At the HSE12s level, Ni5SnAs2 (space group Immm) shows an average DOS within approximately ±0.2 eV of the Fermi level of 0.369 states/eV per atom.